Calculated properties

Compound, Symmetry, Case, Functional, Remark, Result
"La₂O₃(0001) (hexagonal phase, clean surface)", -, "Cl atom (in Cl3Si; bonded to Si, and to La of the surface; one of 3 alike) of reacted SiCl4 (split into Cl3Si (on La and O) and Cl (on La)), coverage 0.83 per nm²", r²SCAN ΔSCF on r²SCAN+rVV10 geometries, not checked against measurements; other products may be lower, initial-state contribution to the Cl 2p3/2 core-level shift relative to Cl bonded to Si in gas-phase SiCl₄ -0.33 eV
zinc oxide, -, "Bi at the Zn position, charge +2, spin 1/2, about C3v symmetry, nucleus: Bi with 4 O at 2.10 to 2.11 Å, part of the defect, 2.1 Å from the atom with the most spin", r²SCAN on HSE06 geometries, the isotropic part lacks core polarization, A_iso(²⁰⁹Bi) 17293 MHz; anisotropic ²⁰⁹Bi hyperfine constant b (A∥ = a + 2b) 8.15 MHz
α-cristobalite SiO2(101) with 4.9 single silanols per nm², -, "band of the O-H stretch of OH bonded to Si (2 modes per cell) at the reacting site after the step Hf-O-H* + HfCl4 → Hf-O-HfCl3* + HCl (earlier: HfCl4 binds at O-H and loses Cl as HCl, then H2O replaces the grafted group's Cl with OH, releasing HCl (three times)), 1.6 nm² cell", rev-vdW-DF2, the product may have lower forms, avg. bond length (stretching bonds) 0.974 Å
"Si(NH₂)₂(OH)-NHSiH₃ + CH3COOH in aqueous solution, Si-N bond cleavage (silicon nitride cluster model)", -, "3 further explicit waters, etchant at 1 mol/L, associative path", ωB97M-V/C-PCM//B3LYP-D4, "this method missed its lab check; probably overstates the barrier, as another protonated group would leave first; ωB97M-V's Si-N barriers are far below those from measured etch rates", common logarithm of the transition-state theory (TST) rate per bond per second in 1 molar etchant at 25 °C 1.7
reaction Al(CH3)* → Al* + CH3* on Al-terminated γ-TiAl(110) precovered with 11.0 C per nm², -, 1.37 nm² cell, rev-vdW-DF2, this method missed its lab check on clean surfaces' barriers; the layer has a lower arrangement that the search missed; the saddle has no imaginary mode on a rigid slab; the surface itself rearranges; counts from the reactant's rearranged layer; may include a further rebuilding of the surface, "ΔΔE_TS (covered − clean, each vs. gas phase) -0.71 eV"
reactant complex (RC) of the protolysis RhCl₂I(g) + HI(g) → RhClI₂(g) + HCl(g), -, triplet, ωB97X-D3(BJ), -, H–Cl distance (bond formed in the reaction) 3.02 Å; Mayer bond order of the new H–Cl bond made by the reaction 0.00
germanium, -, "Ga-vacancy complex, at the measured lattice, charge -1", r²SCAN, such values missed their lab check; the ground state's spin is unsure; one k-point can split like atoms by about 0.3 eV, "Ge 2p EB(defective) − EB(pristine) in the initial-state picture for an atom 4.9 Å from the defect centre -0.13 eV; initial-state Ge 2p core-level binding energy shift relative to pristine bulk for an atom 5.0 Å from the defect center (3rd highest value among 3 inequivalent site types at that distance) -0.38 eV; ΔEB(Ge 2p) relative to the perfect crystal (initial state, mean of 2 atoms 5.0 Å from the defect centre, 2nd highest value among 3 kinds of site there) -0.22 eV; average Ge 2p BE shift vs. the defect-free crystal in the initial-state approximation (2 atoms 5.0 Å from the defect centre, highest-valued of 3 groups at this distance) -0.10 eV"
*IrF₆ → *IrF₅ + *F over Ir(100), -, -, rev-vdW-DF2, -, "dTS(Ir-F), breaking bond 2.50 Å; absolute value of the transition-state imaginary frequency, frozen slab 138 cm⁻¹; net adsorbate charge at the transition state from Bader analysis -1.35 e; E_ZPE(TS) − E_ZPE(IS) -0.01 eV"
SiH3 adsorbed on Si-terminated TaSi2(10-12) precovered with 3.9 N(CH3)2 per nm², -, 1.53 nm² cell, rev-vdW-DF2, "this method missed its lab check on clean surfaces; the surface itself rearranges; the layer rearranges into a higher form than its reference, and a lower one may exist", formation energy ΔEf with respect to gaseous SiH₄ and H₂ -0.38 eV; shift in adsorption energy vs. the clean surface (positive if weaker) 0.51 eV
gaseous Hf(SMe)4, -, name: tetrakis(methanethiolato)hafnium, G0W0@ωB97X-D3(BJ)//ωB97X-D3(BJ), not checked against measurements, "binding energy of occupied level 7, counted from the highest, with levels of like energy grouped 15.5 eV; binding energy of occupied level 8, counted from the highest, with levels of like energy grouped 19.9 eV; binding energy of occupied level 9, counted from the highest, with levels of like energy grouped 24.1 eV"
F on O's site in amorphous In-Ga-Zn oxide (In:Ga:Zn = 1:1:2), -, "at an O site originally bonded to Zn at 1.98 Å, In at 2.11 Å, Zn at 2.13 Å, In at 2.21 Å", DD-PBE0, a learned potential made the glass; not checked against measurements; one site in one model, "Fermi level, counted upwards from the conduction band minimum, at which the ion takes two electrons and parts into a neutral O vacancy and a distant ion (charge +1) 0.25 eV"
θ-Al2O3, C2/m, "Si on Al's site, charge 0, spin 1/2, on the Al site with 4 O at a mean 1.77 Å, about C1 symmetry, nucleus: Al with 6 O at 1.82 to 2.01 Å, 3.28 Å from the atom with the most spin", DD-PBE0 on HSE06 geometries, this charge is never the stable one, ²⁷Al quadrupolar coupling constant -5.22 MHz; Voronoi atomic spin population ρ 0.017 electrons
gaseous CH3Cl, -, name: chloromethane, binary-encounter-Bethe (BEB) theory on G0W0 levels//ωB97X-D3(BJ), not checked against measurements, total electron-impact ionization cross section Q_ion(100 eV) 6.40 Å²; total electron-impact ionization cross section Q_ion(200 eV) 4.96 Å²; total electron-impact ionization cross section Q_ion(500 eV) 2.85 Å²; total electron-impact ionization cross section Q_ion(1000 eV) 1.71 Å²
an extra Ar atom in amorphous WSi2, -, "in one cell, at the highest saddle of the easiest endless path, with nearby atoms Si 2.39, W 2.39, Si 2.80 Å away, without zero-point energy", RPBE on rescaled r²SCAN geometries, "not checked against measurements; a cell of the glass isn't fully settled; the settled glass's own saddles weren't calculated, which makes the barrier unsure; the chain of hops may not join up in DFT; for H in metallic glasses such barriers are mostly above the measured ones; a learned potential made the glass", "solution energy plus diffusion barrier per atom, from Ar gas 10.02 eV"
rhombohedral bismuth(III) selenide, -, "Si at the Se position, on the 6c site with 3 Bi neighbours at a mean 2.85 Å", r²SCAN+rVV10 with HSE06 band edges, "spin-orbit coupling matters here, and is left out; this method missed its lab check", transition level ε(+4/0) measured from the VBM 0.48 eV; transition level ε(+4/0) measured down from the CBM 0.33 eV
Zn diffusion along the (11-22)[1-100] symmetric tilt grain boundary in hcp Ru, -, -, r²SCAN, this method missed its lab check, "E(substitutional Zn) − E(most stable Zn state there) 0.00 eV; relative energy of the substitutional Zn–vacancy pair on Ru sites, referenced to the most stable Zn state there 2.14 eV"
cubic yttria, -, "complex formed by Ge at the Y position and F at the O position, charge 0, on the Y site with 6 O at 2.28 Å, atom: F with 3 Y at 2.25 to 2.42 Å and 2 O at 2.75 to 2.78 Å, part of the defect", r²SCAN, -, QTAIM atomic charge of F in the ground state -0.85 e
reaction Cu(hfac)2(g) + [AlCl3]2(g) + 21/2 H2(g) → CuAl(s) + Al(hfac)Cl2(g) + CH3CCH(g) + C2H4(g) + 4 HCl(g) + 2 H2O(g) + 6 HF(g), -, hfac: hexafluoroacetylacetonate, optB88-vdW//rev-vdW-DF2, "this method missed its lab check, putting depositions too far uphill", E_elec(products) − E_elec(reactants) -0.20 eV; Gibbs free energy of reaction at 200 °C and 1 bar partial pressure of each gas -2.05 eV; Gibbs free energy of reaction at 300 °C and 1 bar partial pressure of each gas -2.66 eV; Gibbs free energy of reaction at 400 °C and 1 bar partial pressure of each gas -3.25 eV
interstitial H near the interface of amorphous ZrO2 on amorphous Al2O3, -, "1.4 Å into the amorphous Al2O3 from interface 2, bonded to 1 O at charge +1, bonded to 1 Zr at charge -1, Fermi level at the VBM of amorphous ZrO2, against H2 molecules", HISS, one site in one model; includes a wider rearrangement of the stack; its depth differs with its charge; not checked against measurements, "ΔEf, charge state +1 -4.17 eV"
interstitial F in amorphous In-Ga-Zn oxide (In:Ga:Zn = 10:1:1), -, -, DD-PBE0, a learned potential made the glass; not checked against measurements; a lower hop is often missed; one hop doesn't show how mobile it is; the sites that gave a value needn't be typical, "σ over sites of the minimum single-hop migration barrier, F at q = -1 0.51 eV"
ordered Hf₀.₅Zr₀.₅O₂, "Pc, monoclinic", "complex formed by Ta at the Hf position and N at the O position, polar orthorhombic phase, Hf and Zr in alternate (001) planes, charge +1, spin 1/2, on the O site with 2 Hf and 1 Zr at a mean 2.11 Å, about C1 symmetry, nucleus: O with 2 Hf at 2.03 to 2.16 Å and 1 Zr at 2.15 Å, 2.68 Å from the atom with the most spin", PBEsol on HSE06 geometries, this charge is never the stable one, ¹⁷O A_iso -9.73 MHz; anisotropic ¹⁷O hyperfine coupling constant b (A∥ = a + 2b) -8.46 MHz; ¹⁷O quadrupole coupling constant 1.54 MHz; Voronoi atomic spin population ρ 0.053 electrons
Si vacancy near the Al₂O₃/4H-SiC(0001) interface, -, "0.8 Å into the 4H-SiC from interface 1, the Si face, (0001), of 4H-SiC against Al2O3, at a site bonded to 3 C + 1 O, Fermi level at the VBM of 4H-SiC, against Si", HISS, one site in one model; the defect moves or rebonds away from this site; not checked against measurements, "ΔEf, charge state +2 3.87 eV; ΔEf, charge state +1 6.09 eV"
interstitial Cl in amorphous In-Ga oxide (In:Ga = 1:2), -, "Fermi level at the conduction band minimum, against ½Cl2", HSE06, a learned potential made the glass; not checked against measurements, site-to-site standard deviation of the formation energy in charge state -1 0.13 eV
a-InGaZnO (In:Ga:Zn = 2:1:2), -, "O atom (neighbours Ga at 1.85 Å (which has 4 O), Zn at 2.04 Å (4 O), In at 2.07 Å (5 O); 1.38 Å from the defect) at an O vacancy (charge +2; the missing O was bonded to 2 In and 1 Ga; nearest metals Ga at 2.0 Å, In at 2.4 Å, In at 2.4 Å, Zn at 3.1 Å and Ga at 3.3 Å)", LAK ΔSCF on r²SCAN geometries, "not checked against measurements; a learned potential made the glass; without the cell's charged background, about 0.2 eV higher per unit of positive charge", O 1s core-level shift (CLS) from the mean O binding energy in the pristine film 0.96 eV